Within r²SCAN, interstitial tantalum (Taᵢ) diffusion in theta-aluminum(III) oxide (C2/m, monoclinic) (path: the lowest for long-range travel along one line, charge +2) (remark: a rival form or path lies close; the supercell may bias an open shell's anisotropy; not checked against measurements) is found to have a dE_m/dε for in-plane biaxial strain, (001) plane (ε > 0 in tension) of 9 meV/% and a strain sensitivity of the diffusion (migration) barrier, ∂Em/∂ε, uniaxial stress along [100], tension positive of -54 meV/%.
Cl on O's site next to Ga on Zr's site in monoclinic ZrO2 (P21/c) (charge -1, spin 1/2, on the O site with 3 Zr at a mean 2.09 Å, about C1 symmetry, nucleus: Zr with 7 O at 2.03 to 2.32 Å, 3.97 Å from the atom with the most spin) was studied in DD-PBE0 on HSE06 geometries (remark: hardly checked against measurements for such a metal; this charge is never the stable one; the orbital term is left out, and may be large; the isotropic part lacks core polarization), where its ⁹¹Zr anisotropic hyperfine coupling constant b (A∥ = a + 2b) equals 0.81 MHz.
Within r2SCAN+rVV10, elemental phosphorus (Cmce, orthorhombic) (black-P-type (axes a < c < b), uniaxial tensile stress along [100]) is found to have a true stress at 15% elongation of 14.8 GPa, a true stress at 17.5% elongation of 16.7 GPa and a true stress at 20% elongation of 18.4 GPa.
cubic rocksalt (B1) Zn₀.₆₇Mg₀.₃₃O doped with scandium on 4.17% of the cation sites, charge-balanced by vacancies on 2.08% of the cation sites (zero stress, one Zn₂₉Mg₁₆Sc₂O₄₈ special quasirandom structure (SQS)) was studied in r2SCAN+rVV10 (remark: not checked against measurements), where its a lattice parameter equals 4.243 angstrom.
Fe_In near the a-HfO₂/a-In₃GaZn₂O₈ interface (0.7 Å into the amorphous In3GaZn2O8 from interface 2, at a site bonded to 6 O, Fermi level at the VBM of amorphous In3GaZn2O8, against bcc Fe and tetragonal In) was studied in HSE06 (remark: one site in one model; includes a wider rearrangement of the stack; a hybrid's energy for a metal is a doubtful reference; not checked against measurements), where its E_f (q = +1) equals -1.02 eV.
Cr on Ge's site in diamond-cubic Ge (Fd-3m) (neutral, 2 unpaired electrons) was studied in HSE06 (remark: from a small supercell, whose images affect the defect strongly), where its isotropic on-site force constant of Cr equals 9.3 eV/Å².
A neutral Te atom on Si's site in H-terminated Si(001)-(2×1) under +1.5% in-plane strain (surface supercell of 2.44 nm²) was studied in HSE06-D3(BJ)//r2SCAN+rVV10 (remark: r2SCAN+rVV10 missed its lab check; includes a rearrangement of the surface; its electronic state is in doubt), where its energy of the atom in the third layer under a dimer row relative to the ninth layer equals -0.18 eV.
D1a Ni₄W was studied in RPBE + Boltzmann transport (remark: the same calculation in r2SCAN missed its lab check), where its phonon-limited electrical resistivity along a at 373 K equals 45.7 uOhm cm, its electron-phonon resistivity at 373 K along [001] equals 27.7 uOhm cm and its directionally averaged electron-phonon resistivity at 373 K equals 37.5 uOhm cm.